Computed values

r2SCAN+rVV10 gives Sc7NBr12 (space group R-3) an elastic constant (C11) of 62.4 GPa, an elastic constant (C12) of 16.2 GPa, an elastic constant (C13) of 15.8 GPa, an elastic constant (C33) of 68.2 GPa, an elastic constant (C44) of 23.5 GPa and an elastic constant (C14) of -0.2 GPa.

DFT (r2SCAN) gives Nb$_{4}$W$_{5}$ (space group I4/mmm) a unscreened plasma energy of free electrons of 6.83 eV, a least unscreened plasma energy over polarisations of 6.48 eV, a lowest plasmon of 14.64 eV, a plasmonic quality −ε1/ε2 at 633 nm of 0.16, a sunlight absorbed by an opaque piece of 34 % and a daylight through a 10 nm film of 19 %.

DFT (r2SCAN) gives Ca$_{2}$AgSi (space group Fm$\bar{3}$m) an interband ε2 (3 eV) of 10 and an interband ε2 (5 eV) of 3.9.

DFT (r2SCAN) gives hexagonal Bi2IrHf6 (space group P-62m) an electrons per atom (filled shells, Hf 5d) of 3.1, a band centre from the Fermi level (filled shells, Hf 5d) of -2.07 eV, an electrons per atom (filled shells, Ir 5d) of 7.8, a band centre from the Fermi level (filled shells, Ir 5d) of -3.62 eV, an electrons per atom (filled shells, Bi 6s) of 1.5 and a band centre from the Fermi level (filled shells, Bi 6s) of -12.10 eV.

DFT (r2SCAN) gives LaPdGe$_{2}$ (space group Cmcm) a shear modulus of 42.2 GPa, a Young's modulus of 110 GPa, a Poisson ratio of 0.31, a density of 7.66 g/cm³, a hydrostatic bulk modulus of 95.9 GPa and a universal anisotropy index of 0.19.

DFT (r2SCAN) predicts that LaO2 (space group P-1) has a nearest neighbours (O–O) of 1.33 Å and a nearest neighbours (La–O) of 2.36 Å.

DFT (r2SCAN) predicts that Sc$_{2}$TiCo$_{2}$ (space group Immm) has an elastic constant (C11) of 162 GPa, an elastic constant (C12) of 98.8 GPa, an elastic constant (C13) of 94.1 GPa, an elastic constant (C22) of 209 GPa, an elastic constant (C23) of 61.3 GPa and an elastic constant (C33) of 151 GPa.

r2SCAN+U gives CsV3O(PO4)(P2O7)2 (space group Cm) a field gradient Vzz (Cs) of -7.05 ×10²¹ V/m², a field gradient's asymmetry (Cs) of 0.43, a quadrupole coupling size (Cs) of 0.584 MHz and a highest NQR line (Cs) of 0.123 MHz.

DFT (r2SCAN) predicts that SrCuZn$_{6}$ (space group P4/mmm) has a permittivity at 633 nm (ε1) of -22 and a permittivity at 633 nm (ε2) of 12.

DFT (r2SCAN) gives Y$_{3}$SiO (space group Pnma) a field gradient Vzz (Si) of -1.82 ×10²¹ V/m², a field gradient's asymmetry (Si) of 0.88, a field gradient Vzz (O) of 1.78 ×10²¹ V/m², a field gradient's asymmetry (O) of 0.64, a quadrupole coupling size (O) of 1.10 MHz and a highest NQR line (O) of 0.310 MHz.

DFT (r2SCAN) predicts that Sc5Rh4Zn (space group P4/mmm) has a bulk modulus of 130 GPa.

DFT (r2SCAN) predicts that CrNiIr6 (space group P4/mmm) has a resistivity times mean free path along worst axis of 7.14 ×10⁻¹⁶ Ω m² and a spin polarisation of current of -29 %.

r2SCAN+U gives Fe$_{4}$OF$_{7}$ (space group Cc) a formation energy of -2.39 eV per atom.

DFT (r2SCAN) gives TaNbZn (space group Cmme) a volume of 16.9 Å³ per atom.

r2SCAN shifted to the HSE06 gap gives TlBa$_{3}$IrO$_{6}$ (space group R$\bar{3}$c) an onset of direct absorption at 10 per μm of 1.59 eV and an efficiency of an ideal solar cell 0.5 μm thick by direct absorption of 27.5 %.

r2SCAN+rVV10 predicts that MgZrBi2 (space group P4/mmm) has an interband ε2 (3 eV) of 12 and an interband ε2 (5 eV) of 11.